Compound & Symmetry & Case & Theory & Remark & Result & experimental value \\
\hline
LiTb16P15 & #229 & - & DFT (r2SCAN) & - & energy of formation -1.7 eV/atom & - \\
K2Y4Cu4Se9 & #12 & (20-1) face & DFT (r2SCAN) & - & ionization energy 3.1 eV & - \\
beta-Si3N4 & P63/m & Fe on Si's site & r2SCAN, against HSE06's band edges & - & defect's donor level, below the conduction-band bottom 5.28 eV; defect's acceptor level, above the valence-band top 1.24 eV; defect's deepest level, from the nearer band edge 1.74 eV; peak of the defect's emission 3.46 eV; defect's classical barrier to capture 5.31 eV & - \\
GdVO4 & I41/a & - & DFT (r2SCAN) & - & elongation of the equilibrium shape 1; flatness of the equilibrium shape 1.26; share of the equilibrium shape on its main form of face 30 %; mean surface energy of the equilibrium shape 0.99 J/m²; formation energy of a 5 nm particle -3.133 eV per atom; sphericity of the equilibrium shape 0.942 & - \\
Er2Rh3Ga5 & #72 & (101) face & DFT (r2SCAN) & - & surface energy 1.4 J/m2 & - \\
NaReO4 & #88 & - & r2SCAN+rVV10 & - & density 5.68 g/cm³; energy above competing phases -192 meV/atom; cohesive energy 5.42 eV/atom & density 5.39 g/cm³ (298 K) \\
La8Sc7SbO24 & #1 & spin polarization neglected & hybrid DFT (HSE06) & - & computed band gap 3.5 eV & - \\
orthorhombic LaLuO3 & - & - & a search for surface states (r2SCAN) & may differ on a face or cut of like energy & computed reach of empty surface states into the gap 0.94 eV; computed reach of filled surface states into the gap 0.12 eV; computed part of the gap that surface states fill 1.06 eV & - \\
ScInO3 & #148 & - & hybrid DFT (HSE06) & - & computed band gap 4.9 eV & - \\
orthorhombic perovskite YGaO3 & - & - & r2SCAN+rVV10 & - & density 6.30 g/cm³; energy above competing phases 16 meV/atom; cohesive energy 6.26 eV/atom & - \\
BaZnBe2O4 & #190 & - & DFT (r2SCAN) & - & depth of the self-trapped hole's level 1.24 eV; hole self-trapping energy 0.32 eV & - \\
PrCo12B6 & #166 & - & DFT (r2SCAN) & 4f moments left out & largest atomic moment 1.35 μB; magnetisation 0.59 T; size of the spin polarisation at Fermi level 27 %; lead of parallel spins over the best other order 22 meV per magnetic atom & saturation moment per atom 0.295 μB (SrNi12B6 type, 77 K) \\
AgZn2AlSe4 & #82 & - & hybrid DFT (HSE06) & - & computed band gap 2.1 eV & - \\
Mg2Cd2TeSe3 & C2 & - & DFT (r2SCAN) & - & density 4.55 g/cm³; energy above competing phases 40 meV/atom; cohesive energy 2.96 eV/atom & - \\
TiWRe & Cmcm & - & r2SCAN+rVV10 & - & net moment 0.0 μB/atom & - \\
MgCdO2 & #122 & - & DFT (r2SCAN) & - & shear modulus 32 GPa; Young's modulus 87 GPa & - \\